We ran PET-MAD-S 1.6 (machine-learned potential) on rhombohedral ordered In₀.₂Ga₀.₂Al₀.₆N (space group R3m) and found that its atomic volume is 11.6 Å3/atom.